Calculated properties

Ta8Nb3 (space group C2/m), -2% biaxial strain in the (001) plane; DFT-r2SCAN; lattice constant a 15.23 Å; lattice constant b 4.569 Å; lattice constant c 5.618 Å; density 14.67 g/cm³; mean distance to the nearest neighbour 2.813 Å; shortest distance from Nb to its first shell of neighbours 2.801 Å
MoRu2Al6 (space group Fmmm); DFT-PBEsol; lattice constant a 4.484 Å; lattice constant b 8.464 Å; lattice constant c 13.49 Å; density 5.968 g/cm³; mean distance to the nearest neighbour 2.583 Å
NbNiSi3 (space group Cmmm, No. 65), uniaxial strain ∥ [001]: +0.8%; DFT-r2SCAN; lattice constant a 3.819 Å; lattice constant b 20.16 Å; lattice constant c 3.712 Å; density 5.479 g/cm³; mean distance to the nearest neighbour 2.277 Å; shortest distance from Nb to its first shell of neighbours 2.722 Å
C2N2O6S2 (space group C2/c, No. 15), at a pressure of 6 GPa; r2SCAN+D3(BJ); lattice constant a 6.325 Å; lattice constant b 7.322 Å; lattice constant c 10.92 Å; density 2.794 g/cm³; mean distance to the nearest neighbour 1.347 Å; shortest distance from N to its first shell of neighbours 1.276 Å
BeSb2 (space group P21/c, No. 14), at a pressure of 5 GPa; DFT-HSE06; lattice constant a 9.302 Å; lattice constant b 7.855 Å; lattice constant c 8.128 Å; density 5.788 g/cm³; mean distance to the nearest neighbour 2.367 Å; mean distance from the Sb site to its 4 nearest neighbours 2.572 Å
C14 Laves phase TiCr2, at a pressure of 9 GPa; DFT-r2SCAN; lattice constant a 4.795 Å; lattice constant c 7.674 Å; density 6.601 g/cm³; mean distance to the nearest neighbour 2.486 Å; shortest distance from Cr to its first shell of neighbours 2.350 Å; longest distance from Cr to its first shell of neighbours 2.804 Å; vs observed: TiCr2 (hexagonal, high-temperature form, P63/mmc) at ambient pressure: a = 4.9, c = 7.927 Å
Ni5Ag3In4 (space group P3m1, No. 156); DFT-r2SCAN; lattice constant a 4.394 Å; lattice constant c 11.09 Å; density 9.642 g/cm³; mean distance to the nearest neighbour 2.642 Å; shortest distance from Ag to its first shell of neighbours 2.618 Å; longest distance from Ag to its first shell of neighbours 3.269 Å
Pb2BeSTe2 (space group I4/mmm), at 4.5 GPa; DFT-r2SCAN; lattice constant a 4.419 Å; lattice constant c 16.73 Å; density 7.224 g/cm³; mean distance to the nearest neighbour 2.467 Å; mean distance from the Be site to its 6 nearest neighbours 2.859 Å